DFT results

With PET-OMAD-S (machine-learned potential), we obtain for Pb substituting for Li in LiCuAl2Se4 in I-4 (1 in 8) a ΔE_sub of 2.73 eV.
Calculations on silicon at the aluminum position (next to 9 Al and 3 Cr) in gamma2-Cr₅Al₈ (on 1 of 16 sublattice sites) with r2SCAN meta-GGA (remark: doubtful: the cells may be in different spin or electronic states, so their differences needn't come from the stated change) yield a ΔE_sub of 1.07 eV.
Calculations on gold at the silver position in AgCu₇ in Fmmm (on 1 of 4 sublattice sites) with DFT-LDA (remark: doubtful: it includes the strain energy of another functional's geometry) yield a ΔE_sub of -0.42 eV.
With DFT (PBEsol), we obtain for niobium at the calcium position in C2A in Ima2 (on 1 of 8 sublattice sites) a ΔE_sub of 5.56 eV.
With HSE06 hybrid DFT, we obtain for chlorine at the oxygen position (site 4 of 6) in zirconium tungstate in Pmn2₁ (on 1 of 32 sublattice sites) a ΔE_sub of 1.86 eV.
Calculations on lead at the antimony position in Rh₄Zn₃Sb in I4/mmm (on 1 of 4 sublattice sites) with r2SCAN+rVV10 yield a ΔE_sub of 1.11 eV.
With PET-OMat-S (machine-learned potential), we obtain for antimony at the germanium position in Zr₂TiGeO₈ in P2 (on 1 of 4 sublattice sites) a ΔE_sub of 0.72 eV.
With r2SCAN-L, we obtain for vanadium at the tin position in NbSnS₂Se₂ in P3̄m1 (on 1 of 4 sublattice sites) (remark: doubtful: it includes the strain energy of another functional's geometry) a ΔE_sub of -1.19 eV.
With HSE06 hybrid DFT, we obtain for aluminum at the indium position (8-fold site) in IrIn₃ in P4₂/mnm (on 1 of 24 sublattice sites) a ΔE_sub of -0.34 eV.
With DFT (PBEsol), we obtain for Cd substituting for W in δ-WN in P-6m2 (1 in 18) a ΔE_sub of 1.09 eV.
With r2SCAN meta-GGA, we obtain for sodium at the calcium position in Sr₂CaAu in Cmcm (on 1 of 6 sublattice sites) a ΔE_sub of 0.38 eV.
With OFR2, we obtain for mercury at the zinc position in Sr₄Zn₂AlSi₅ in P6̄m2 (on 1 of 6 sublattice sites) (remark: doubtful: it includes the strain energy of another functional's geometry) a ΔE_sub of 0.13 eV.
Calculations on hafnium at the tantalum position (next to 12 Co, 1 Ta and 3 W) in Ta₃WCo₈ in P3m1 (on 1 of 9 sublattice sites) with MACE-MPA-0 (machine-learned potential) yield a ΔE_sub of -0.18 eV.
With DFT-LDA, we obtain for antimony at the silicon position (site 3 of 5) in Sn₆GeSi₅ in Pm (on 1 of 10 sublattice sites) (remark: doubtful: it includes the strain energy of another functional's geometry) a ΔE_sub of 0.35 eV.
Calculations on sulfur at the oxygen position in silver aluminum oxide in P6₃/mmc (on 1 of 16 sublattice sites) with r2SCAN meta-GGA yield a ΔE_sub of 4.15 eV.
Calculations on indium at the cadmium position (site 2 of 5) in Cd₇ZnS₈ in Amm2 (on 1 of 14 sublattice sites) with DFT (PBEsol) yield a ΔE_sub of 0.80 eV.
With r2SCAN meta-GGA, we obtain for chlorine at the carbon position (site 2 of 2) in HfNb₂Ti₃C₆ in C2/m (on 1 of 18 sublattice sites) (remark: doubtful) a ΔE_sub of 1.23 eV.
With r2SCAN+SOC, we obtain for cadmium at the indium position in RuIn₂ in P4/mmm (on 1 of 16 sublattice sites) a ΔE_sub of 0.35 eV.
With DFT (PBEsol), we obtain for zirconium at the titanium position (5-fold site) in Ti₂Ge in P4/nmm (on 1 of 16 sublattice sites) a ΔE_sub of -0.31 eV.
With DFT (PBEsol), we obtain for As substituting for Se (site 5 of 6) in MgCdSe2 in P3m1 (1 in 24) a ΔE_sub of 2.95 eV.
With r2SCAN+rVV10, we obtain for germanium at the indium position in Cd₂In₃AlO₈ in R3̄m (on 1 of 6 sublattice sites) a ΔE_sub of 0.82 eV.
Calculations on aluminum at the beryllium position (next to 10 Be, 1 Ni and 3 Zn) in Be₆NiZn in R3̄m (on 1 of 24 sublattice sites) with PET-OMat-S (machine-learned potential) yield a ΔE_sub of 0.67 eV.
Calculations on gold at the palladium position in La₂Pd₂O₅ in P4₂/m (on 1 of 8 sublattice sites) with DFT (PBEsol) yield a ΔE_sub of 1.61 eV.
With DFT-LDA, we obtain for silicon at the antimony position in PoSbI in C2/m (on 1 of 12 sublattice sites) a ΔE_sub of 1.10 eV.